Computed values

rev-vdW-DF2 gives the reaction Al(N(CH3)2)2Cl* → Al(N(CH3)2)Cl* + N(CH3)2* on Al-terminated D023-ZrAl3(110) an Al-N bond length in the transition state (breaking bond) of 2.85 Å, a ν_imag of the transition state (magnitude, slab frozen) of 155 cm-1, a Bader charge on the adsorbate in the transition state (net) of -1.39 e and a ΔZPE‡ (forward) of -0.04 eV. rev-vdW-DF2 gives the ligand-dissociation step AlH(N(CH₃)₂)2* -> AlH(N(CH₃)₂)* + N(CH₃)₂* on Al/Ru-terminated RuAl(110) an Al-N bond length in the transition state (breaking bond) of 2.25 Å, a ν_imag of the transition state (magnitude, slab frozen) of 95 cm-1, a Bader charge on the adsorbate in the transition state (net) of 0.16 e and a ΔZPE‡ (forward) of 0.02 eV.